harmonic transition-state theory on rev-vdW-DF2 gives the reaction Zn(C2H5)2* + MoF5* → Zn(C2H5)2F* + MoF4* on Mo(110) (remark: this method missed its lab check on barriers; a bond is so stretched that an adsorbate may be little more than its pieces; no saddle, as the path falls straight to the products) a log10 of the reverse rate constant in s⁻¹ at 300 °C, per site at unit coverages of 8.4.